Task: estimate the r2SCAN meta-GGA result for LiTbMgHg4 (#160).
Answer: density ρ 10.73 g/cm³, decomposition energy ΔEd (compound minus competing phases) 78 meV per atom and total density of states (TDOS) at EF 0.52 per eV per atom

Q: What does r2SCAN+U give for CoMoCl6 (#5)?
A: The density ρ is 2.97 g/cm³ and the decomposition energy ΔEd (compound minus competing phases) is 4 meV per atom.

Task: estimate the r2SCAN meta-GGA result for KGaO2 (potassium metagallate) (#122).
Answer: density ρ 3.88 g/cm³, decomposition energy ΔEd (compound minus competing phases) -137 meV per atom and cohesive energy of the solid 4.36 eV atom⁻¹
When KGaO2 (Pbca) is measured, the density is 3.78 g/cm³.

Q: What does r2SCAN+U give for Fe2O3 (iron sesquioxide) (#163)?
A: The density ρ is 5.17 g/cm³ and the decomposition energy ΔEd (compound minus competing phases) is 77 meV per atom.
Experimentally, Fe2O3 (R-3c) has a density of 5.3 g/cm³ (native mineral).